First-principles data

bare Ru(0001) slab, reaction Al(iBu)3 → AlC4H9* + C4H9* + C4H9* (in which further bonds part too; Al(iBu)3 = triisobutylaluminium), cell footprint 1.57 nm² / RPBE//r²SCAN+rVV10 (remark: not checked against measurements; other bonds change too) / reaction energy (from the separated reactants to the adsorbed products, with the surface annealed): -0.70 eV